With hybrid DFT (HSE06), we obtain for the indium gallium aluminum arsenide In₂GaAlAs₄ [I4̄] (using the In₂GaAlP₄ cell parameters) a calculated energy gap of 1.95 eV.

Calculations on In₂NP [P3m1] (under biaxial strain of -1.5% in the (0001) plane) with LAK yield a calculated energy gap of 0.00 eV.

Calculations on HgIn₄As₄S [R3m] with HISS yield a calculated energy gap of 0.72 eV.

With AM05, we obtain for GaN [R3m] (at 2.5 GPa) a calculated energy gap of 1.96 eV. As measured, GaN (wurtzite, P63mc) at ambient pressure has a band gap of 3.4 eV (at Γ).